With r2SCAN + SOC, we obtain for I<sub>6</sub>Na<sub>2</sub>Te (space group R-3, No. 148) an energy separation of the spin-split valence bands of 0.00 meV, a spin-splitting coefficient α<sub>VB</sub> of 0.00 eV Å, a spin splitting Δ<sub>CB</sub> of 0.00 meV and a conduction-band spin-splitting coefficient α of 0.00 eV Å.

Calculations on LaMg5Ga3 (space group Cmcm) with r²SCAN yield a La 5d partial density of states at the Fermi level per eV per La atom of 0.59, a La 4f partial density of states at the Fermi level per eV per La atom of 0.13, a Ga 4s partial density of states at the Fermi level per eV per Ga atom of 0.044 and a Ga 4p partial density of states at the Fermi level per eV per Ga atom of 0.60.